PBE run on PbO, sheet finished: conduction band minimum below the vacuum level = 2.02 eV
PBEsol+U run on CuCl2, sheet, +3% uniaxial strain in its plane, at right angles to a shortest lattice vector, other dimensions held (remark: doubtful: it relaxed to a cell whose proportions differ from the given one's by over 8%) finished: conduction band minimum below the vacuum level = 6.04 eV
PBE+rVV10L run on InSbSeTe2, ultrathin sheet (remark: doubtful) finished: conduction band minimum below the vacuum level = 4.36 eV
PBEsol run on WSSe, ultrathin sheet, εyy = +3%, other strain components zero, y in-plane and ⊥ shortest lattice vector finished: conduction band minimum below the vacuum level = 3.89 eV
r²SCAN run on MoWO6, ultrathin sheet, in-plane strain: +1.5%, biaxial (remark: doubtful) finished: conduction band minimum below the vacuum level = 7.18 eV
PBE run on HfTiS2Se2, sheet, +1% uniaxial strain along a shortest lattice vector (remark: doubtful) finished: conduction band minimum below the vacuum level = 5.51 eV
PBE+SOC run on InBiSe3, ultrathin sheet, in-plane strain: +1.6%, biaxial (remark: doubtful) finished: conduction band minimum below the vacuum level = 5.37 eV
PBEsol+U run on SnGeRhVTe6, sheet (remark: doubtful) finished: conduction band minimum below the vacuum level = 4.33 eV
r²SCAN run on In4TeSeS2, ultrathin sheet, uniaxially strained in-plane by +2%, normal to a shortest lattice vector (remark: doubtful) finished: conduction band minimum below the vacuum level = 4.43 eV
PBE run on CrGaBr6, sheet finished: conduction band minimum below the vacuum level = 4.90 eV
PBE run on arsenic triselenide, ultrathin sheet, uniaxial strain εxx = +0.8%, x ∥ shortest lattice vector finished: conduction band minimum below the vacuum level = 3.35 eV
PBEsol run on GeSnSe4, ultrathin sheet, using the ZrSnSe4 cell parameters finished: conduction band minimum below the vacuum level = 5.72 eV
RPBE run on MgPbO2, sheet, +1.5% biaxial strain in its plane (remark: doubtful) finished: conduction band minimum below the vacuum level = 1.91 eV
PBEsol run on PtSeTe, sheet (remark: doubtful) finished: conduction band minimum below the vacuum level = 4.62 eV
PBEsol run on Sb2SeTe2, ultrathin sheet (remark: doubtful) finished: conduction band minimum below the vacuum level = 4.68 eV
vdW-DF2 run on GaIn3Se3S, ultrathin sheet, in-plane strain: -2.4%, biaxial (remark: doubtful) finished: conduction band minimum below the vacuum level = 4.24 eV
HSE06 run on Sc2Te3, sheet finished: conduction band minimum below the vacuum level = 4.44 eV
PBEsol run on Bi2SnTe4, ultrathin sheet finished: conduction band minimum below the vacuum level = 4.40 eV
HSE03 run on Sn3HfS7Se, ultrathin sheet, using the TiSn3S7Se cell parameters finished: conduction band minimum below the vacuum level = 5.71 eV
LDA run on GaS, sheet finished: conduction band minimum below the vacuum level = 3.82 eV
PBEsol run on MgAl2Se4, sheet finished: conduction band minimum below the vacuum level = 3.64 eV
HSE06@PBE run on GeSb2S4, ultrathin sheet (remark: doubtful) finished: conduction band minimum below the vacuum level = 4.70 eV
rSCAN run on GeGaSbTe4, ultrathin sheet (remark: doubtful) finished: conduction band minimum below the vacuum level = 5.15 eV
vdW-DF-cx run on BiSbSe3, sheet (remark: doubtful) finished: conduction band minimum below the vacuum level = 4.92 eV